Calculated properties

Within r2SCAN+rVV10, AgCd$_8$Te$_{32}$Zn$_{23}$ in P$\bar{4}$2m is found to have a modulus of rigidity of 18 GPa and an E-modulus of 47 GPa.

Within DFT-r2SCAN, GaSiTa$_4$ in P4/mcc is found to have a modulus of rigidity of 128 GPa and an E-modulus of 320 GPa.

Cu2Sc2O5 in Pna21 was studied in r2SCAN+U, where its modulus of rigidity equals 69 GPa and its E-modulus equals 182 GPa.

Within r2SCAN+U+rVV10, VTcOF$_5$·4H$_2$O in P2$_1$ is found to have a modulus of rigidity of 30 GPa and an E-modulus of 73 GPa.

Fe$_3$Ge$_2$Ho in P6$_3$/mmc was studied in DFT-r2SCAN, where its modulus of rigidity equals 58 GPa and its E-modulus equals 150 GPa.

Within r2SCAN+D4, 1T-zirconium diselenide in P$\bar{3}$m1 is found to have a modulus of rigidity of 21 GPa and an E-modulus of 52 GPa.

SeSn$_2$Te$_2$ in R$\bar{3}$m was studied in DFT (LDA), where its modulus of rigidity equals 14 GPa and its E-modulus equals 37 GPa.

Ba$_3$O$_7$Sr$_4$ in R$\bar{3}$m was studied in r2SCAN+rVV10, where its modulus of rigidity equals 49 GPa and its E-modulus equals 124 GPa.